Computed values

crystal	symmetry	case	functional	remark	result
SiHMe3 adsorbed on fluorinated wurtzite ZnO(10-10), with 11.9 F per nm²	-	coverage 0.75 per nm², intact	r2SCAN+rVV10	not checked against measurements; the surface is metastable, as it has a lower form	adsorbate binding energy Eb (more negative = stronger binding) -0.72 eV
ZnTe	F-43m	P on Te's site next to interstitial H, in its lowest form at each charge	DD-r2SCAN	the pair may not be bound; not checked against measurements	relaxation volume of the defect with charge -2, electron chemical potential at the VBM -12.8 Å3; relaxation volume in charge state -2 with the Fermi level at the conduction band minimum -46.6 Å3; lower bound over defect orientations of the formation energy change per unit tensile biaxial strain in the (001) plane, charge -2, Fermi level at VBM 21 meV/%; (dE_f/dε_∥)_max over orientations, (001) biaxial strain, tension positive, q = -2, EF = E_VBM 50 meV/%; strain derivative of the defect formation energy for uniaxial stress along [110] (tensile strain positive), charge state -2, EF at the VBM, minimum over defect orientations 6 meV/%; maximum strain derivative of the defect formation energy over orientations, uniaxial tension along [110], charge state -2, Fermi level at the VBM 31 meV/%
diffusion of the pair of substitutional Ta and a vacancy on Si sites along the coincidence interface of tetragonal MoSi2(110) with Ti-terminated TiN(111)	-	matched at 4:9 surface cells, rotated by 0.1°, TiN strained by 0.9% and 0.6%	RPBE	the same calculation in r2SCAN missed its lab check; an idealized interface	barrier height for diffusive migration along [-111] 1.99 eV; Em in the plane, perpendicular to [-111] 1.99 eV; lowest activation energy for migration along the boundary minus that in the bulk 0.83 eV
Zn substituting for Ir at the Σ5 (310)[001] symmetric tilt grain boundary in CsCl-type IrAl	-	one solute atom per 0.85 nm²	r²SCAN	not checked against measurements	min E_seg vs. substitutional solute in bulk IrAl (E_seg < 0: segregation favored) -1.08 eV
monoclinic zirconia	#14	substitutional Pd on the Zr site, net spin 1 μB at charge -1 and 0 μB at charge -2, in a metastable form at charge -1	DD-r2SCAN	the carrier changes its orbital on the way; from an extrapolated curve; such barriers missed their lab check, and real ones can be far lower	electron capture barrier Eb (classical, CCD, initial charge state q = -1) 0.85 eV
gas-phase ligand exchange Ni(acac)2 + SiH3N(CH3)2 → Ni(N(CH3)2)(acac) + SiH3OC(CH3)(CHC(CH3)(O))	-	acac: acetylacetonate	PW6B95-D3(BJ)//ωB97X-D3(BJ)	not checked against measurements; a ground state's spin is unsure	enthalpy of reaction at 298 K 112.5 kJ mol⁻¹
Rh(001)/P4mm-KNbO3(001)/Rh(001) junction in short circuit	-	16 cation planes thick, ending in NbO2 below and KO above, fcc Rh strained to fit the film, abrupt single-domain model, polarized toward the top interface, reached by spontaneous reversal from the opposite polarity	r2SCAN+rVV10	not checked against measurements; a band edge is near the Fermi level in r2SCAN+rVV10, so carriers may spill into the film	out-of-plane zero-field polarization of the structure at the film center 35.8 μC/cm²; D at the film center 35.7 μC/cm²
potassium tantalate	#221	cubic perovskite structure, in tension along [100], other stresses relaxed	r²SCAN	past the first instability in r2SCAN	smallest Christoffel matrix eigenvalue ρv² over all directions at 1% tensile strain 104.9 GPa; smallest Christoffel matrix eigenvalue ρv² over all directions at 2.5% tensile strain 101.1 GPa; smallest Christoffel matrix eigenvalue ρv² over all directions at 5% tensile strain 94.8 GPa; smallest Christoffel matrix eigenvalue ρv² over all directions at 10% tensile strain 82.9 GPa; smallest Christoffel matrix eigenvalue ρv² over all directions at 17.5% tensile strain 32.6 GPa
CFCCHC(CF2)O adsorbed on Al/Cu-terminated θ-CuAl2(101)	-	-	optB88-vdW//rev-vdW-DF2	the same calculation in rev-vdW-DF2 missed its lab check; the surface itself rearranges	formation energy relative to H2O(g), CH4(g), HF(g) and H2(g) 8.02 eV
3C-SiC	F-43m	Cu on Si's site, 3C polytype, charge -1, spin 1, about C3v symmetry, nucleus: Si with 4 C at 1.86 to 1.90 Å, 3.06 Å from the atom with the most spin, mean of 6 alike	HSE06	the isotropic part lacks core polarization	Fermi-contact hyperfine coupling a for silicon-29 5.01 MHz; axial spin-dipolar term b of the ²⁹Si A-tensor (A∥ = a_iso + 2b) -0.58 MHz
the reaction CHCCCH* → 2 CHC* on Rh(100)	-	-	RPBE//rev-vdW-DF2	-	forward activation barrier from the adsorbed reactant 1.25 eV; ETS − E(gas-phase reactant) -2.46 eV
HfZrO4	Pc	C on O's site next to Sc on Hf's site, polar orthorhombic phase, Hf and Zr in alternate (001) planes, charge +2, spin 1/2, on the O site with 1 Hf and 2 Zr at a mean 2.11 Å, about C1 symmetry, nucleus: Zr with 7 O at 2.09 to 2.26 Å, 3.21 Å from the atom with the most spin	DD-PBE0 on HSE06 geometries	the isotropic part lacks core polarization	⁹¹Zr dipolar hyperfine term T (A∥ = a_iso + 2T) -2.09 MHz
amorphous As2Se3	-	one Ar atom, at one cell's lowest site, centred 2.85 Å from the nearest atom of the undisturbed glass, closest contact Ar to As 3.40 Å, at rest	r2SCAN+rVV10	a learned potential made the glass	ω_harm of the guest (highest mode, fixed host) 110 1/cm; 2nd highest guest harmonic frequency in the frozen-host approximation 70 1/cm; 3rd largest harmonic wavenumber of the guest species with the host immobilized 50 1/cm
α-cristobalite SiO2(101) with 4.9 single silanols per nm²	-	band of the Si-O stretch of O bonded to Ru and Si (mixed with the bend of OH bonded to Ru and Si; one mode per cell) at the reacting site after the step O-Ru(EtCp)* + N2H4 → O-Ru(NHNH2)* + EtCpH (earlier: Ru(EtCp)(dmpd) binds at O-H and loses dmpd as Hdmpd; dmpd = 2,4-dimethylpentadienyl), 1.6 nm² cell	GGA-PBEsol	not checked against measurements; the product may have lower forms	absolute IR intensity A per cell (E-field perpendicular to the surface) 190 km/mol
bare Ru(0001)	-	band of the rock of CH3 bonded to Pt (6 modes per cell) at the reacting site after the step Pt(MeCp)Me3 → C9H15Pt* + H* (Pt(MeCp)Me3 dissociates at a C-H bond of the ring's methyl), 1.0 nm² cell	rev-vdW-DF2	such values missed their lab check in r2SCAN+rVV10; the product may have lower forms	intensity-weighted ⟨ν̃_harm⟩ 849 1/cm
SiO2 on 4H-SiC(11-20)	-	Si atom (bonded to 3 O at 1.61 to 1.72 Å and 1 C at 1.79 Å; 3.0 Å from the defect's centre; 0.4 Å into the amorphous SiO2 from the interface) at Si on C's site (charge +2; 2.6 Å into the 4H-SiC from the interface) in a stack	r2SCAN ΔSCF on HSE06 geometries	atoms' shifts narrowly missed their lab check; one small model of the interface; includes a wider rearrangement of the stack; atoms move off their sites; the frozen core made Si's shifts 12% too large in test molecules; includes this model's interface dipole; not converged with the cell's size	Si 2p binding energy shift with respect to the average in the interior of defect-free 4H-SiC 3.39 eV
indium zinc oxide (amorphous, 1 In per 5 Zn)	-	O atom (bonded to 1 In and 3 Zn; to 2 In and 2 Zn without the defect; 2.61 Å from the defect) at interstitial H (charge -1; as H on metal; nearest metals In at 1.8 Å, Zn at 2.7 Å, In at 2.8 Å, Zn at 2.9 Å and Zn at 2.9 Å)	r²SCAN	not checked against measurements; a learned potential made the glass; usually not the lowest form at this charge; includes a lasting rearrangement of the glass; without the cell's charged background, about 0.2 eV higher per unit of positive charge; with the core hole its sign may differ	ΔEB(O 1s, initial state) with respect to the pristine-film O average 0.07 eV; O 1s BE shift (initial state only, same atom, defective minus pristine) -0.01 eV
c-[C(CH2)CCCHCH(O)]* + O* → c-[C(CH)CCCHCH(O)]* + OH* on Ir(100)	-	-	optB88-vdW//rev-vdW-DF2	not checked against measurements	reaction energy with each species adsorbed separately 0.30 eV
aqueous conversion of [Cu(NH3)5(H2O)]³⁺ (octahedral, triplet) to [Cu(NH3)5(H2O)]³⁺ (octahedral, singlet)	-	-	PBE0-D3(BJ)/SMD//B3LYP-D4 with no outer waters	not checked against measurements	standard Gibbs energy change (ΔG°, 25 °C) 11.6 kJ mol⁻¹
single-layer SnS-type PbGeTe2 with upper Ge/Te and lower Pb/Te atoms	-	in a form with the polar displacement turned along the zigzag axis, on the polar form's lattice	GGA-PBEsol	not checked against measurements	energy relative to the polar phase 29.80 meV per 4-atom cell
initially clean monoclinic WO3(001) with 1.8 HCl per nm² adsorbed	-	1.08 nm² cell	r2SCAN+rVV10	-	number of back bonds broken in the simulation cell 0
gaseous W(NtBu)(NMe2)	-	name: (tert-butylimido)(dimethylamido)tungsten	G0W0@ωB97X-D3(BJ)//ωB97X-D3(BJ)	not checked against measurements; a ground state's spin is unsure	EB of occupied level 1 (numbered from the HOMO, degenerate levels grouped) 7.0 eV; EB of occupied level 2 (numbered from the HOMO, degenerate levels grouped) 7.4 eV; EB of occupied level 3 (numbered from the HOMO, degenerate levels grouped) 7.9 eV; EB of occupied level 4 (numbered from the HOMO, degenerate levels grouped) 8.4 eV; EB of occupied level 5 (numbered from the HOMO, degenerate levels grouped) 8.7 eV; EB of occupied level 6 (numbered from the HOMO, degenerate levels grouped) 8.9 eV
indium gallium oxide (amorphous, 2 In per 1 Ga)	-	O atom (neighbours Ga at 1.84 Å (which has 4 O), Ga at 1.86 Å (5 O), In at 2.05 Å (6 O); 3.53 Å from the defect) at an O vacancy with one H 4.3 Å away (charge -1; as H on metal; the missing O was bonded to 2 In and 1 Ga; the metals nearest to the vacant site are In at 1.8 Å, In at 2.0 Å, In at 2.2 Å, In at 2.3 Å and In at 3.8 Å)	LAK on r2SCAN geometries	such values missed their lab check; a learned potential made the glass; it may ionize in a larger cell; metals trap two of the electrons, and in HSE06 such forms are almost never as stable as charge +1	¹⁷O quadrupole coupling C_Q (eQV_zz/h) 4.29 MHz; asymmetry ηQ of the quadrupole coupling tensor 0.47
Mn on the Si site at the (113) twin boundary in C54 TiSi2	-	substituting for Si 0.9 Å from the boundary plane, one solute atom per 0.72 nm², with a the shortest axis and c the longest	r²SCAN	not checked against measurements	segregation energy relative to a substitutional site in bulk TiSi2 (negative = favorable segregation) -1.70 eV